Compound  Symmetry  Method  Result
In2Ta3Se6  P-6m2  r²SCAN+rVV10  nearest-neighbour bond length d(Ta–Se) 2.58 Å; nearest-neighbour bond length d(In–Se) 3.21 Å
Rb3As2Br6Cl3  P-3m1, #164  r²SCAN+rVV10  nearest-neighbour bond length d(As–Br) 2.49 Å; nearest-neighbour bond length d(As–Cl) 2.69 Å; nearest-neighbour bond length d(Rb–Cl) 3.51 Å
ZnMoTeO6  P2_12_12, #18  r²SCAN+rVV10  nearest-neighbour bond length d(Mo–O) 1.71 Å; nearest-neighbour bond length d(Te–O) 1.91 Å; nearest-neighbour bond length d(Zn–O) 2.02 Å
Y5PtAu2  Pbam, #55  r2SCAN  nearest-neighbour bond length d(Y–Pt) 2.71 Å; nearest-neighbour bond length d(Y–Au) 2.90 Å
Sr3In5  Cmcm, #63  r2SCAN  distance between nearest indium atoms 2.96 Å; nearest-neighbour bond length d(Sr–In) 3.47 Å
(B2H4Br2)(H2)  P-1, #2  r²SCAN+rVV10  distance between nearest hydrogen atoms 0.75 Å; nearest-neighbour bond length d(B–H) 1.18 Å; nearest-neighbour bond length d(B–Br) 1.94 Å
Mg2NiIn  P4/mmm, #123  r2SCAN  nearest-neighbour bond length d(Mg–Ni) 2.64 Å; distance between nearest indium atoms 3.08 Å
LaHfBi3  Pbcm, #57  r²SCAN+rVV10  nearest-neighbour bond length d(Hf–Bi) 2.93 Å; distance between nearest bismuth atoms 3.25 Å; nearest-neighbour bond length d(La–Bi) 3.39 Å
YV2Al4  I4/mmm, #139  r2SCAN  distance between nearest aluminum atoms 2.64 Å; distance between nearest vanadium atoms 2.64 Å; nearest-neighbour bond length d(Y–Al) 2.90 Å
YHf2Cu4Si4  Immm  r2SCAN  distance between nearest silicon atoms 2.37 Å; nearest-neighbour bond length d(Cu–Si) 2.39 Å; nearest-neighbour bond length d(Hf–Si) 2.81 Å; nearest-neighbour bond length d(Y–Si) 2.85 Å
C10H14Cl3NO5  P2_1, #4  r²SCAN+rVV10  nearest-neighbour bond length d(H–O) 0.98 Å; nearest-neighbour bond length d(H–N) 1.01 Å; nearest-neighbour bond length d(C–H) 1.09 Å; nearest-neighbour bond length d(C–O) 1.22 Å; distance between nearest carbon atoms 1.34 Å; nearest-neighbour bond length d(C–Cl) 1.77 Å
Mn2Fe3Sn(PO4)6  P1, #1  r²SCAN+U  nearest-neighbour bond length d(P–O) 1.51 Å; nearest-neighbour bond length d(Fe–O) 1.91 Å; nearest-neighbour bond length d(Sn–O) 1.97 Å; nearest-neighbour bond length d(Mn–O) 2.08 Å
CaMg2Ti2O7  Cmc2_1, #36  r2SCAN  nearest-neighbour bond length d(Ti–O) 1.91 Å; nearest-neighbour bond length d(Mg–O) 1.98 Å; nearest-neighbour bond length d(Ca–O) 2.29 Å
Ti5Ge2Bi  I4/mcm, #140  r2SCAN  nearest-neighbour bond length d(Ti–Ge) 2.61 Å; nearest-neighbour bond length d(Ti–Bi) 2.85 Å
Rb2WClF6  P1, #1  r²SCAN+U  nearest-neighbour bond length d(W–F) 1.89 Å; nearest-neighbour bond length d(Rb–F) 2.90 Å; nearest-neighbour bond length d(Rb–Cl) 3.15 Å
Gd4N2S3  C2/m  r2SCAN  nearest-neighbour bond length d(Gd–N) 2.16 Å; nearest-neighbour bond length d(Gd–S) 2.76 Å
K3NiO2  P4_2/mnm, #136  r2SCAN  nearest-neighbour bond length d(Ni–O) 1.75 Å; nearest-neighbour bond length d(K–O) 2.52 Å
Dy3ONS2  C2/m, #12  r2SCAN  nearest-neighbour bond length d(Dy–N) 2.15 Å; nearest-neighbour bond length d(Dy–O) 2.24 Å; nearest-neighbour bond length d(Dy–S) 2.73 Å
Li3CeY2S6  C2/m, #12  r2SCAN  nearest-neighbour bond length d(Li–S) 2.66 Å; nearest-neighbour bond length d(Y–S) 2.74 Å; nearest-neighbour bond length d(Ce–S) 2.83 Å
Mg4Mn9O13  R3m  r²SCAN+U  nearest-neighbour bond length d(Mg–O) 2.13 Å; nearest-neighbour bond length d(Mn–O) 2.21 Å
cubic elpasolite Cs2KEuCl6  -  r²SCAN+rVV10  nearest-neighbour bond length d(Eu–Cl) 2.66 Å; nearest-neighbour bond length d(K–Cl) 2.92 Å; nearest-neighbour bond length d(Cs–Cl) 3.95 Å
Ba2AuGe  P2_1/m, #11  r2SCAN  nearest-neighbour bond length d(Au–Ge) 2.76 Å; nearest-neighbour bond length d(Ba–Au) 3.31 Å
BaTi4N6  Cmcm, #63  r2SCAN  nearest-neighbour bond length d(Ti–N) 1.88 Å; nearest-neighbour bond length d(Ba–N) 2.64 Å
ordered BI2Br  Pm, #6  r²SCAN+rVV10  nearest-neighbour bond length d(B–Br) 1.90 Å; nearest-neighbour bond length d(B–I) 2.12 Å